First-principles data

## NaBiTeO6 (P312)
r2SCAN+rVV10 results
formation energy from the elements: -1.2 eV per atom

## Tb2W2Si2C (I4/mmm, tetragonal)
r2SCAN meta-GGA results
formation energy from the elements: -0.5 eV per atom